DFT results

| crystal | symmetry | system | method | remark | result |
|---|---|---|---|---|---|
| tetragonal CuNi2Ti5 | #139 | - | mBEEF | - | E_f -0.14 eV per atom |
| ZrPdIn5 | P4/mmm | - | r2SCAN+SOC | doubtful: it includes the strain energy of another functional's geometry | E_f -0.35 eV per atom |
| monoclinic BaIrO3 (barium iridate) | #15 | Br_{O} defect (site 5 of 5), sublattice concentration 1/18 | SevenNet-0 (machine-learned potential) | - | ΔE_sub 2.06 eV |
| 2H-chromium disulfide | - | V_{S}[0] defect, 24-atom supercell | PBEsol+DMFT | - | largest lasting magnetic moment of any d shell in the paramagnetic regime 1.259 Bohr magnetons; largest unscreened (instantaneous) d-shell local moment 2.264 Bohr magnetons |
| orthorhombic ordered Sc0.4In0.2Al0.4N | #44 | Sc_{Al}[0] defect (site 1 of 2), 50-atom supercell, referenced to the pure elements | DFT-PBEsol | - | energy of formation -1.40 eV |
| trigonal Al2O9Sr3Zr | #164 | - | TM | - | density of states N(E) averaged over approximately E_F ± 0.4 eV 0.544 states/eV per atom |
| (110)-oriented tetragonal ordered Zr0.5Ti0.5O2 surface | #109 | 9.4 Å thick layer | DFT-HSE06 | - | E_vac − E_CBM 3.78 eV |
| (100)-oriented tetragonal CuIr surface | #129 | 10.8 Å thick layer | DFT-HSE06 | - | calculated E_gap 0.00 eV |